{"compound": "bare wurtzite ZnO(10-10)", "system": "ordered monolayer of the thiol C18H38S (R-SH → RS* + H*, R = octadecyl, H* on a surface anion), 2.98 molecules per nm², 1 per cell", "method": "rev-vdW-DF2", "remark": "this kind of calculation missed its lab check", "coating thickness t (highest atom of the surface before coating to highest atom of the monolayer, H ignored) [Å]": 13.5}
{"compound": "surface dissociation step CH3CHCH* + * → CH2CHCH* + H* on Ni/Si-terminated NiSi(111)", "method": "harmonic transition-state theory on optB88-vdW//rev-vdW-DF2", "remark": "the same calculation in rev-vdW-DF2 missed its lab check on barriers", "lg(k_fwd/s⁻¹) at 200 °C": -2.9, "lg(k_fwd/s⁻¹) at 300 °C": -0.2, "lg(k_fwd/s⁻¹) at 400 °C": 1.8, "log10 k_b (s⁻¹ per site, unit coverages) at 300 °C": 0.3}
{"compound": "gas-phase ion-pair formation e⁻ + AsH2(iPr) → AsH(iPr)⁺ (rearranged) + H⁻ + e⁻", "method": "ωB97M-V//ωB97X-D3(BJ)", "remark": "not checked against measurements", "0 K thermochemical threshold energy [eV]": 10.03}
{"compound": "amorphous In-Ga-Zn oxide (In:Ga:Zn = 1:3:6)", "system": "12 O atoms (those within 4 Å of the defect) at interstitial H (charge -1; as H on metal; nearest metals Ga at 1.6 Å, Zn at 2.1 Å, In at 2.7 Å, Zn at 3.2 Å and Ga at 3.3 Å)", "method": "DFT (r2SCAN)", "remark": "not checked against measurements; a learned potential made the glass; usually not the lowest form at this charge; includes a lasting rearrangement of the glass; without the cell's charged background, about 0.2 eV higher per unit of positive charge", "average defect-induced change in the initial-state O 1s binding energy of the same atoms [eV]": -0.23}
{"compound": "Ca/Ta co-substituted anatase TiO2 with 1 Ca and 2 Ta on the Ti sublattice per 16 f.u.", "system": "most stable configuration found, cell and ions fully relaxed, P1 symmetry, ideal anatase axes (a ≤ b), single-domain response at fixed strain, T = 0 K", "method": "r2SCAN+rVV10 with PBEsol's Born charges and ε∞", "remark": "this method missed its lab check; the cell is polar, so this may be a frozen ferroelectric's response", "average static permittivity ⟨ε_s⟩": 49.3, "a-axis static dielectric constant": 59.4, "static permittivity in the b direction": 59.8, "total (ionic + electronic) dielectric constant in the c direction": 28.7}
{"compound": "interstitial Al in amorphous TeO2", "system": "+1 charge state, Fermi level at the middle of the gap, averaged over supercells using the most stable site in each", "method": "DD-PBE0 on r2SCAN geometries", "remark": "not checked against measurements; a learned potential made the glass", "solution energy referenced to the isolated Al atom [eV]": -8.26}
{"compound": "a shorted capacitor of polar (Pca21) Hf0.5Zr0.5O2 (111) between Ru(0001) electrodes", "system": "6 cation planes thick, ordered alloy, hcp Ru strained to fit the film, abrupt single-domain model, polarization counted from cubic fluorite, with 1 O removed for each outermost cation at its top interface, polarized toward the top interface", "method": "PBEsol with a finer k-mesh on r2SCAN+rVV10 geometries", "remark": "the same calculation in HSE06 missed its lab check", "E_C − E_F at the interface that the polarisation points away from [eV]": 1.46, "electron injection barrier at the electrode to which the polarization points [eV]": 1.23, "hole barrier height for polarization directed away from the interface [eV]": 2.55, "hole barrier Φ_h at the interface with positive bound polarization charge [eV]": 2.78}
{"compound": "Au(001)/P4mm-KNbO3(001)/Au(001) junction in short circuit", "system": "17 cation planes thick, ending in NbO2, fcc Au strained to fit the film, abrupt single-domain model", "method": "r2SCAN+rVV10", "remark": "not checked against measurements; carriers spilled into the film in r2SCAN+rVV10, so barriers and fields reflect a pinned band edge, not the interface", "P_z(film center)/P_z(bulk) [%]": 55}
{"compound": "elementary step *Ti(NH2)Br4 → *Ti(HBr)(NH)Br3 on the N/Ti-terminated (100) surface of TiN", "method": "RPBE//rev-vdW-DF2", "remark": "this method puts whole depositions too far uphill", "ΔE of reaction with adsorbates at infinite separation [eV]": 1.13}
{"compound": "Mo", "space_group": "Im-3m", "system": "tensile loading in the [100] direction, uniaxial stress state", "method": "DFT (r2SCAN)", "volume change at 1% tensile strain [%]": 0.5, "volume change at 2.5% tensile strain [%]": 1.3, "volume change at 5% tensile strain [%]": 2.6, "volume change at 7.5% tensile strain [%]": 3.7, "volume change at 10% tensile strain [%]": 4.8, "volume change at 12.5% tensile strain [%]": 5.4}
{"compound": "Cl-terminated Ge(111) (one Cl per surface Ge atom)", "system": "etch step (*Ge)3GeCl + HF(g) → (*Ge)3GeF + HCl(g) (HF replacing Cl), 1.25 nm² surface cell", "method": "HSE06-D3(BJ)//r2SCAN+rVV10", "remark": "not checked against measurements", "reactant adsorption energy (negative if bound) [eV]": -0.13, "E(separated products) − E(separated reactants) [eV]": 0.49, "relative energy of the adsorbed product state (separated reactants = 0) [eV]": 0.25, "desorption energy E_des of the volatile product [eV]": 0.24}
{"compound": "gaseous SnH2(CO)⁻", "system": "doublet, anion of: carbonyldihydridotin", "method": "ωB97X-D3(BJ)", "Sn Hirshfeld charge [e]": -0.24, "charge on each hydrogen atom by Hirshfeld partitioning [e]": -0.18, "Hirshfeld fragment charge of CO [e]": -0.40, "unpaired spin population on tin from Hirshfeld analysis": 0.35, "Hirshfeld ρ_s per H atom": 0.01, "Hirshfeld N_α − N_β for the carbonyl ligand": 0.63}
{"compound": "slab model of the tetragonal ZrO2 (100) surface (P42/nmc, free-standing, 8 cation layers)", "system": "reference cell for hkl: 3.6 × 3.6 × 5.2 Å, adsorbate loading per face: 4 H2O per 37 Å²", "method": "r2SCAN+rVV10", "remark": "not checked against measurements", "mean nearest-neighbor cation–anion distance in cation layer 1 from the surface (two-face average) [Å]": 2.119, "mean nearest-neighbor cation–anion distance in cation layer 2 from the surface (two-face average) [Å]": 2.167, "mean nearest-neighbor cation–anion distance in cation layer 3 from the surface (two-face average) [Å]": 2.159, "mean nearest-neighbor cation–anion distance in cation layer 4 from the surface (two-face average) [Å]": 2.157}
{"compound": "single Ca atom on free-standing monolayer 1H-MoS2 with a single Mo vacancy", "method": "HSE06+rVV10 on r2SCAN+rVV10 geometries", "remark": "not checked against measurements; a trap on the path costs more to leave; assumes that the spin changes freely; leaving the opening costs more", "trans-sheet penetration energy barrier measured from the as-landed position [eV]": 0.29}
{"compound": "pristine (001) facet of monoclinic-phase HfO2", "system": "ordered monolayer of the amine C8H19N (R-NH2 → RNH2*, R = octyl)", "method": "r2SCAN+rVV10 on rev-vdW-DF2 geometries", "remark": "not checked against measurements; a small difference, which magnifies errors; at one density or more, includes a rearrangement of the surface", "differential reaction energy per molecule from 2.53 to 3.79 molecules/nm² (negative = favorable) [eV]": -1.9}
{"compound": "bare bixbyite Sc2O3(111)", "system": "reaction Sc* + Hhfac(g) → Sc(hfac)* + H* (on O) at a top Sc atom (originally bonded to 5 O), 1.67 nm² cell", "method": "ωB97M-V//r2SCAN+rVV10", "remark": "not checked against measurements; a state may be metastable", "reaction energy of the ligand's uptake [eV]": -2.94}